DFT results

## orthorhombic WCr2MnO8 (space group Cmmm)
r²SCAN+U results
first-neighbor distance r(Mn–O): 1.87 Å
first-neighbor distance r(W–O): 1.91 Å
first-neighbor distance r(Cr–O): 1.92 Å